Simulation summary

AA-stacked parallel bilayer of GaS (AbbA AbbA), under +4% biaxial strain, stacking listed bottom to top, anions in uppercase / HSE06-D3(BJ) on r2SCAN+rVV10 geometries (remark: not checked against measurements; sensitive to the layer spacing, which this method didn't relax) / energy relative to AbbA BccB stacking 105.48 meV per unit cell
3C-SiC (F-43m), vacancy of C, net spin 0 μB at charge +2 and 1 μB at charge +1 / HISS + one-dimensional multiphonon theory with HSE06 coupling (remark: the carrier changes its orbital on the way; such values missed their lab check badly, and real capture can be far faster) / direct multiphonon capture cross-section at 300 K (hole capture at charge +1) 2.8e-23 cm²
a-InGaZnO (In:Ga:Zn = 1:3:6), O atom (bonded to 1 Ga and 3 Zn; 2.76 Å from the defect) at an O vacancy (charge 0; the missing O was bonded to 2 Ga and 1 Zn; nearest metals Ga at 1.0 Å, Ga at 2.0 Å, Zn at 2.4 Å, Zn at 3.1 Å and Zn at 3.6 Å) / HSE06 on r2SCAN geometries (remark: such values missed their lab check; a learned potential made the glass; the sign means little, as η is near 1) / quadrupole coupling C_Q of ¹⁷O -1.36 MHz
perovskite CaTiO3 with 3 Nd for Ca and 3 Al for Ti in 8 formula units, one quasi-random cell, stress-free, space group P1, pseudocubic axes a ≤ b ≤ c, single domain at 0 K and fixed strain / r2SCAN+rVV10 with PBEsol's Born charges and ε∞ (remark: this method missed its lab check; the perovskite cell's tilts and polarity may come from its cation order; the cell is polar, so this may be a frozen ferroelectric's response; r2SCAN+rVV10 overestimates undoped CaTiO3's permittivity) / lowest principal static permittivity 38.4 / middle principal static permittivity 60.5 / highest principal static permittivity 69.6
amorphous In-Ga oxide (In:Ga = 1:2), O atom (bonded to 1 In and 2 Ga at 1.83 to 2.08 Å), defect-free, quenched sample 4 / DFT (r2SCAN) (remark: such values missed their lab check; a learned potential made the glass) / quadrupole coupling C_Q of ¹⁷O 5.70 MHz / field-gradient asymmetry η 0.68
vacancy-compensated Tb-doped Pca2₁ Hf₀.₅Zr₀.₅O₂, Tb on 12.5% of cation sites and vacancies on 3.12% of O sites, 0 GPa, Hf₁₄Zr₁₄Tb₄O₆₂ quasirandom supercell, single configuration / r2SCAN+rVV10 / mean polar displacement of the anions from their fluorite sites 0.237 Å
gaseous SeOCl2, name: dichlorooxoselenium / binary-encounter-Bethe (BEB) theory on G0W0 levels//ωB97X-D3(BJ) (remark: not checked against measurements) / electron-impact ionization rate coefficient (Maxwellian electrons, kT = 2 eV) 1.8e-16 m³/s / electron-impact ionization rate coefficient (Maxwellian electrons, kT = 3 eV) 1.8e-15 m³/s / electron-impact ionization rate coefficient (Maxwellian electrons, kT = 5 eV) 1.4e-14 m³/s / electron-impact ionization rate coefficient (Maxwellian electrons, kT = 10 eV) 7.7e-14 m³/s
missing nitrogen atom with 2 added hydrogen atoms near the Si(001)/Si₂N₂O interface, d_int = 0.2 Å (in Si, from interface #1) / DFT (r2SCAN) (remark: one site in one model; the passivant doesn't stay bonded at the defect; the same calculation in HSE06 missed its lab check) / transition level above valence band of Si (+1/0) 0.46 eV